Simulation summary

Q: What does GGA-PBEsol give for the band of the bend of CH bonded to two C (the 5th highest in wavenumber of 7 such; one mode per cell) at the reacting site after the step O-H* + SiPh(OMe)3 → O-SiPh(OMe)2* + MeOH on α-cristobalite SiO2(101) with 4.9 single silanols per nm² (1.6 nm² cell) (remark: not checked against measurements; the product may have lower forms)?
A: The IIR per cell (E ⊥ surface) is 0.1 km/mol.

Task: estimate the HISS + transition-state theory with r²SCAN prefactors result for H interstitial in amorphous InGaZnO4 (168-atom sample no. 8) (remark: a learned potential made the glass; the activation energy is too high, to judge by measurements; corrected for the glass's own relaxation).
Answer: log10 diffusion coefficient (cm²/s) of the defect with charge +1 at T = 100 °C -20.8, log10 diffusion coefficient (cm²/s) of the defect with charge +1 at T = 200 °C -16.7, log10 diffusion coefficient (cm²/s) of the defect with charge +1 at T = 300 °C -14.1 and log10 diffusion coefficient (cm²/s) of the defect with charge +1 at T = 400 °C -12.3

Q: What does optB88-vdW//r²SCAN+rVV10 give for the reaction MoCl5 → MoCl4* + Cl* at a full inhibitor layer of trichloro(propyl)silane (bound by Si(nPr)Cl3 → SiC3H7* + 3 Cl*; 2.0 per nm²), less one molecule per cell, on clean molybdenum (110) surface (1.54 nm² cell) (remark: not checked against measurements; the inhibitors move aside, over an unknown barrier; the reference layer relaxed to a lower form)?
A: The E(adsorbed products) − E(separated reactants) is -5.13 eV.

Task: estimate the PBEsol at r²SCAN's lattice result for the tungsten-carbon pair (WHf–CO) in m-hafnium oxide (charge 0, at a 3-fold site of O, C1 symmetry, local vibrational mode: the only one, mainly a stretch of W-C) (remark: its lab check passed, but had no case like this).
Answer: ω_harm 1090 cm⁻¹

Q: What does r²SCAN give for decohesion at a (111) layer of iridium atoms substituting for aluminum in aluminum (Al) (Fm-3m, cubic) (3.63 Ir per nm² or 1 per 4 primitive cells of the plane, neutral cell, cut between atomic planes 2.30 Å apart) (remark: this method missed its lab check)?
A: The change in relaxed ideal work of fracture per Ir atom (energy at the new surface minus that in the bulk, negative if embrittling) is 0.22 eV and the change in relaxed work of separation ΔW_sep/W_sep,0 relative to the pure crystal is 6.8 %.

Task: estimate the optB88-vdW//rev-vdW-DF2 result for CH3NC(ads) → CH2NC(ads) + H(ads) on the Ru(0001) surface (remark: the same calculation in rev-vdW-DF2 missed its lab check).
Answer: forward barrier Ea,fwd, referenced to the adsorbed reactant 0.83 eV